Simulation summary

Calculations on a (100) surface slab of InScSr (around 7 Å in thickness, indices relative to the ordered structure's axes, outermost In exchanged for Sn) with DFT (LDA) yield a calculated energy gap of 0.00 eV. With hybrid DFT (HSE06), we obtain for the (11-20) surface of MgCd2ZnSe4 in P3m1 (8.4 Å film) a calculated energy gap of 2.81 eV. With GW (G0W0 from r²SCAN), we obtain for ordered Mg0.25Zn0.75Se0.25Te0.75 in Pmm2, #25 a calculated energy gap of 2.61 eV. Calculations on the (001) surface of Y2NiN2 in I4/mmm (11.9 Å film) with DFT (r2SCAN) yield a calculated energy gap of 0.00 eV. Calculations on ordered IrRhZnAl0.25In0.75 in P-43m, #215 with hybrid DFT (HSE06) yield a calculated energy gap of 0.00 eV. With DFT (PBEsol), we obtain for the (010) surface plane of Ti2N2S in Cmc2_1, #36 (11.8 Å slab) a calculated energy gap of 1.51 eV. Calculations on the (110) surface plane of GaAgPd2 in P4/mmm, #123 (6.2 Å slab) with HSE12s yield a calculated energy gap of 0.00 eV. With DFT (PBEsol), we obtain for the (110) surface plane of MnCs2Cl6 in Fm-3m, #225 (14.3 Å slab) a calculated energy gap of 1.41 eV. With r²SCANh, we obtain for Nb4Pb2Ba3O15 in P3m1, #156 a calculated energy gap of 4.02 eV. Calculations on Bi2Ca2Sr2S in Fmmm, #69 with DFT (PBEsol) yield a calculated energy gap of 0.70 eV. Calculations on Ni3Au2CuSn6 in P-31m with hybrid DFT (HSE06) yield a calculated energy gap of 0.00 eV. Experimentally, bulk CoLa3 (D0_11, Pnma) has a band gap of 0 eV (a metal, no gap). Calculations on the (001) surface plane of CoLa3 in Pnma, #62 (9.7 Å slab) with hybrid DFT (HSE06) yield a calculated energy gap of 0.00 eV.